Simulation summary

formula; system; theory; remark; segregation energy from a substitutional site in bulk Ru (negative if bound) [eV]
Cr at the Σ13 (31-40)[0001] symmetric tilt grain boundary in hcp Ru; solute swapped for a Ru atom 3.0 Å from the plane of the boundary, one per 0.83 nm² of boundary area; r2SCAN meta-GGA; this method missed its lab check; -0.10